r2SCAN+rVV10 run on cubic Ir(100)/cubic TiC(100) interface finished: ideal work of separation (W_sep) = 4.03 J/m2, shortest distance across the interface = 2.10 Å, Φ(Ir) − Φ(TiC) = 1.12 eV
r2SCAN+rVV10 run on hexagonal Cr2AlC(0001)/tetragonal Cr5B3(112) interface finished: ideal work of separation (W_sep) = 5.71 J/m2, shortest distance across the interface = 1.99 Å, Φ(Cr2AlC) − Φ(Cr5B3) = -0.277 eV
r2SCAN with HSE06 band edges run on AuGa2 on Ga2AsP(001) (remark: this method failed a lab check: a barrier's change between two contacts on one III–V crystal; this method failed a lab check: a barrier's change between two nitrides or other such compounds on Si or Ge) finished: n-type SBH = 1.38 eV, p-type SBH = 0.431 eV
r2SCAN+rVV10 with HSE06 band edges run on hexagonal NbN(10-12) on cubic ZnAl2O4(100), fit 3 (remark: this method failed a lab check: a barrier's change between two metals on one substrate) finished: n-type SBH = 3.38 eV, p-type SBH = 2.66 eV
r2SCAN+rVV10 run on monoclinic PbTi3O7(001)/tetragonal TeO2(110) interface finished: ideal work of separation (W_sep) = 0.955 J/m2, shortest distance across the interface = 1.88 Å, interfacial dipole = 0.469 eV
r2SCAN+rVV10 with HSE06 band edges run on R-3 CaSnO3(0001) on P63mc BeO(0001)A finished: barrier height for holes going from CaSnO3 to BeO = -1.60 eV, barrier height for electrons going from BeO to CaSnO3 = -6.39 eV
r2SCAN+rVV10 run on R3m BaTiO3(11-20) on Fm-3m HfO2(110), fit 2 finished: ideal work of separation (W_sep) = 1.99 J/m2, shortest distance across the interface = 1.92 Å, interfacial dipole = -0.0676 eV
r2SCAN+rVV10 with HSE06 band edges run on rhombohedral RbPrSe2(10-14)/cubic ZnTe(110) interface (remark: 4f levels left out) finished: barrier height for holes going from RbPrSe2 to ZnTe = -0.650 eV, barrier height for electrons going from ZnTe to RbPrSe2 = -0.169 eV
r2SCAN+rVV10 run on Fm-3m Pt(110) on R3c Ag3AsS3(11-20) finished: shortest distance across the interface = 2.28 Å, interfacial dipole = 0.221 eV
r2SCAN+rVV10 with HSE06 band edges run on P42/mnm SnO2(100) on R-3m KErS2(10-11) (remark: 4f levels left out) finished: barrier height for holes going from SnO2 to KErS2 = -1.82 eV, barrier height for electrons going from KErS2 to SnO2 = -2.17 eV
r2SCAN+rVV10 run on orthorhombic GdGaO3(110)/hexagonal ZnO(10-10) interface finished: ideal work of separation (W_sep) = 1.74 J/m2, shortest distance across the interface = 1.95 Å, interfacial dipole = -1.16 eV
r2SCAN+rVV10 with HSE06 band edges run on rhombohedral GaGeTe(0001)/cubic InP(111)A interface, fit 2 finished: barrier height for holes going from GaGeTe to InP = -0.263 eV, barrier height for electrons going from InP to GaGeTe = -0.841 eV
r2SCAN+rVV10 with HSE06 band edges run on tetragonal InGaP2(100) [zincblende (110)]/tetragonal InGaAs2(100) [zincblende (110)] interface finished: barrier height for holes going from InGaP2 to InGaAs2 = -0.546 eV, barrier height for electrons going from InGaAs2 to InGaP2 = 0.675 eV
r2SCAN+rVV10 run on orthorhombic RuAs2(010)/tetragonal CuInS2(101) interface, fit 2 finished: ideal work of separation (W_sep) = 1.05 J/m2, shortest distance across the interface = 2.23 Å, interfacial dipole = -0.243 eV
r2SCAN+rVV10 run on cubic SrN2O6(110)/cubic Ca2Nb2O7(110) interface finished: ideal work of separation (W_sep) = 0.728 J/m2, shortest distance across the interface = 2.34 Å, interfacial dipole = 0.547 eV
r2SCAN+rVV10 run on cubic TlBr(110)/trigonal SiO2(10-10) interface finished: shortest distance across the interface = 2.24 Å